First-principles data

LDA run on Sc2Ge2Te5 in P-3m1 (remark: doubtful) finished: hole mass (harmonic mean over directions) = 0.632 m_e
r²SCAN run on ordered Mg0.4Cd0.2Zn0.4O in R3m, +3% strain along [0001], no Poisson relaxation finished: hole mass (harmonic mean over directions) = 0.897 m_e, energy relative to the unstrained cell = 8.119 meV/atom, uniaxial stress, positive in tension = 6.978 GPa
GGA-PBE run on Mn3HgS3Se in Pm finished: hole mass (harmonic mean over directions) = 0.329 m_e, largest spin moment on one atom = 4.593 μB
GGA-PBEsol run on sodium iodide in Fm-3m, -4.5% strain applied along the [111] axis finished: hole mass (harmonic mean over directions) = 0.696 m_e, energy relative to the unstrained cell = 3.816 meV/atom, uniaxial stress, positive in tension = -0.767 GPa